Calculated properties

- SnTa2O6 (110) surface [C2/m], 3.5 Å film: PBEsol (remark: doubtful: the cell's symmetry or starting geometry may have kept it from a lower structure) IP 6.45 eV